DFT results

Task: estimate the r2SCAN+rVV10 result for an O atom (in C6H20HfN3O3Zr; bonded to Zr and Hf) of the adsorbed product of the step Zr-O-H* + Hf(NMe2)4 → Zr-O-Hf(NMe2)3* + HNMe2 (earlier: ZrCl4 binds at O-H and loses Cl as HCl, then H2O replaces the grafted group's Cl with OH, releasing HCl (three times)) on α-cristobalite SiO2(101) with 4.9 single silanols per nm² (coverage 0.61 per nm²) (remark: the product may have lower forms).
Answer: d_O-Zr 1.92 angstrom, d_O-Hf 2.02 angstrom and height along the surface normal, measured from the adsorbate-free slab's topmost heavy atom 1.9 angstrom

Q: What does r2SCAN+rVV10 give for a surface O atom (bonded to Zr, and to Hf of the adsorbate; 0.4 Å above the adsorbate-free surface's top heavy atom) beside the adsorbed product of the step O-H* + O-Hf(C5H5)(NMe2)2* → (O)2Hf(C5H5)(NMe2)* + HNMe2 (earlier: HfCp(NMe2)3 binds at O-H and loses NMe2 as HNMe2) on (-111)-oriented monoclinic ZrO2 after surface hydroxylation (4.5 × 10¹⁴ OH/cm² in bridging sites) (surface concentration Γ = 0.75 nm⁻²) (remark: the product may have lower forms)?
A: The d_O-Zr is 2.03 angstrom and the O–Hf(ads) bond length is 1.90 angstrom.